Computed values

## substitutional N on the O site in amorphous In-Zn-O (In:Zn = 5:1), O site originally coordinated by two Zn (1.87, 1.91 Å) and one In (2.03 Å), Fermi level at the CBM, referenced to ½N₂ and ½O₂
DFT-HSE06 results
remark: a learned potential made the glass; not checked against measurements, and a related check on crystals missed; a single hole may be bound too weakly; one site in one model
defect formation energy, q = 0: 4.54 eV

## formation of trigonal bipyramidal [MoO₂Cl₂(H₂O)] (singlet) from distorted octahedral [MoO₂Cl₂(H₂O)₂] (singlet) in water, reaction balanced with liquid water
LC-ωPBE-D3(BJ)/SMD//B3LYP-D4 with no outer waters results
remark: not checked against measurements
ΔG° at 25 °C: 17.4 kJ/mol

## P on the Sc site at the Σ11 (113)[11̄0] symmetric tilt grain boundary in L1_2 Al₃Sc, one solute per 1.11 nm² of boundary area
RPBE results
remark: not checked against measurements
Rice-Wang embrittlement energy per solute atom, signed negative for embrittlers and positive for cohesion enhancers, solute at its lowest-energy site on either fracture surface: -0.92 eV

## single Ir adatom at an Co-substituted A-type step of Ir(111), with every second edge atom replaced by Co
RPBE results
remark: the same calculation in r2SCAN+rVV10 missed its lab check on barriers; the adatom is metastable, as it's lower once it enters or rearranges the surface; the added element's arrangement is assumed
activation energy for adatom hopping on the upper terrace: 0.403 eV
hopping activation energy along the base of the step: 1.325 eV
activation energy for hopping down over the step edge, starting at the upper edge: 0.689 eV
Ehrlich–Schwoebel barrier for hopping (step-descent saddle energy minus terrace saddle energy): -0.035 eV
descent saddle-point energy for the exchange mechanism, relative to the upper-edge adsorption site: 0.218 eV
Ehrlich–Schwoebel barrier for exchange (step-descent saddle energy minus terrace saddle energy): -0.506 eV

## additional tin atom in the amorphous TaC matrix, largest-void insertion with ionic relaxation, mean of the per-site values
PBEsol on r2SCAN geometries results
remark: the same calculation in r2SCAN missed its lab check; a learned potential made the glass; the glass settled further at some sites; some hops don't start from their lowest state; single hops understate the barrier to diffusion
lowest barrier for a single hop: 2.43 eV
solution energy at the easiest hop's saddle against bulk Sn: 3.36 eV

## MeOH adsorbed on bare Ge(100), with buckled dimers (p(2×2)), non-dissociative adsorption, θ = 0.78 nm⁻²
r2SCAN+rVV10 results
minimum O-Ge distance between adsorbate O and surface Ge: 2.13 Å
largest C-O bond length change upon adsorption: 0.032 Å
largest O-H bond length change upon adsorption: 0.009 Å
largest C-H bond length change upon adsorption: -0.006 Å

## (111)-oriented SrTiO₃/CaHfO₃ perovskite superlattice, 3 and 1 cation planes in turn, stress-free, space group R3, pseudocubic axes a ≤ b ≤ c
r2SCAN+rVV10 results
remark: this method missed its lab check; the cell is polar, so this may be a frozen ferroelectric's response; omits the quantum motion that keeps real SrTiO3 non-polar
frequency of the soft mode polarized along a: 167 1/cm
frequency of the soft mode polarized along b: 166 1/cm
polar soft-mode frequency ωSM along c: 166 1/cm
fractional soft-mode contribution to ε_ion along a: 0.35
soft-mode fraction of the ionic dielectric tensor component ε_ion,bb: 0.16
fractional soft-mode contribution to ε_ion along c: 0.40

## the gas-phase dissociative electron attachment e⁻ + CF3COOH → CF3CO⁻ + OH, parent molecule: trifluoroacetic acid
CCSD(T)//ωB97X-D3(BJ) results
remark: not checked against measurements
thermochemical onset at 0 K: 3.07 eV

## H_i defect in amorphous In-Zn oxide, cation ratio In:Zn = 1:3
HSE06 (relaxed in HSE06) results
remark: a learned potential made the glass; the activation energy is too high, to judge by measurements
sample-to-sample standard deviation of the long-range migration barrier out of the deepest site, charge state +1: 0.16 eV

## clean RuAl(110), surface Ru atom (bonded to 6 Al and 4 Ru, and to C and Mg of the adsorbate; 0.2 Å above the adsorbate-free surface's top heavy atom; one of 2 alike) beside intact adsorbed MgCp2, areal coverage of 1.00 per square nanometer
RPBE ΔSCF on r2SCAN+rVV10 geometries results
remark: its lab check passed, but had no case like this; partly dissociated, with a bond stretched by over 18%; at best metastable, as a reacted form is lower
Ru 3d5/2 chemical shift referenced to the substrate's own Ru 3d5/2 line: 0.13 eV

## organosilicate glass (SiCOH) with two methyl groups to three Si (modelled as Si27C18O45H54), reaction Si-CH3 + NH3 → Si-NH2 + CH4 of one molecule with one Si-CH3 bond, lowest found in a search over such bonds
r2SCAN on r2SCAN+rVV10 geometries results
remark: the same calculation in r2SCAN+rVV10 missed its lab check on reaction energies; the glass is a bond-switching model
energy of reaction (referenced to the free gas and pristine glass, with the byproduct desorbed to the gas phase, negative when favorable): -0.85 eV

## amorphous In-Ga oxide (In:Ga = 1:5), Ga atom (neighbours O at 1.96, 2.02, 2.04, 2.06 and 2.23 Å; H at 1.61 Å; nearest metal Ga at 2.99 Å; 1.61 Å from the defect) at interstitial H (charge -1; as H on metal; nearest metals Ga at 1.6 Å, Ga at 2.6 Å, Ga at 3.1 Å, Ga at 3.2 Å and Ga at 3.3 Å)
LAK on r2SCAN geometries results
remark: such values missed their lab check; a learned potential made the glass; usually not the lowest form at this charge
C_Q(⁷¹Ga): -14.7 MHz
electric-field-gradient (EFG) asymmetry η: 0.26

## amorphous In-Ga-Zn oxide (In:Ga:Zn = 2:2:1), O atom (bonded to 1 In and 2 Zn; 3.29 Å from the defect) at interstitial H (charge -1; as H on metal; nearest metals Zn at 1.6 Å, In at 2.1 Å, Ga at 2.7 Å, In at 2.8 Å and In at 3.3 Å)
DFT-r2SCAN results
remark: not checked against measurements; a learned potential made the glass; usually not the lowest form at this charge; includes a lasting rearrangement of the glass; without the cell's charged background, about 0.2 eV higher per unit of positive charge; with the core hole its sign may differ
initial-state contribution to the O 1s binding energy shift from the average over O atoms in the defect-free film: -0.84 eV
initial-state oxygen 1s core-electron binding energy minus that of the same atom without the defect: 0.18 eV

## Pt in place of one Si atom 0.4 Å below the Si-terminated ZrSi2(021) surface, axes c < a < b, Pt relaxes off the site
r2SCAN+rVV10 on rescaled rev-vdW-DF2 geometries results
remark: the same calculation in rev-vdW-DF2 missed its lab check on pure metals
substitution energy E_sub (Pt on the Si site, elemental solid reference states): -1.52 eV
segregation energy E_seg with respect to the same type of site at a depth of 5.3 Å (negative if this site is favoured): -1.43 eV

## neutral H atom interacting with a neutral Br atom in vacuum, lowest state found, referenced to the free atoms
scalar-relativistic LDA results
remark: not checked against measurements
interatomic potential at 1.2 Å: -3.639 eV

## monoclinic P21/c Hf₀.₅Zr₀.₅O₂ co-doped with La (12.5%) and Ta (12.5%) on the cation sublattice, fully relaxed Hf₁₂Zr₁₂La₄Ta₄O₆₄ supercell, one special quasi-random structure
r2SCAN+rVV10 results
mean static dielectric constant at fixed strain: 21.4
lowest principal clamped static permittivity ε^S: 16.9
intermediate principal static dielectric constant at constant strain: 22.6
largest principal static relative permittivity ε^S: 24.6